## amorphous SiO₂ film on amorphous InGaZnO₄, Si atom (bonded to 1 H at 1.53 Å and 3 O at 1.60 to 1.61 Å; bonded to the added H; 1.2 Å into the amorphous SiO2 from the interface) at an O vacancy with added H (charge +1; 0.4 Å into the amorphous SiO2 from the interface) in a stack
HSE06 results
remark: one small model of the interface
intrinsic-atomic-orbital (IAO) charge of Si (ground state): 1.61 e

## SiO₂/Si(001) (model 2), Si atom (bonded to 1 O at 1.65 Å and 3 Si at 2.32 to 2.39 Å; 1.7 Å from the defect's centre; 1.2 Å into the Si from the interface) at an O vacancy with added H (charge 0; spin moment 1 μB; 1.1 Å into the Si from the interface) in a stack
HSE06 results
remark: one small model of the interface; the passivant doesn't stay bonded at the defect
intrinsic-atomic-orbital (IAO) charge of Si (ground state): 0.55 e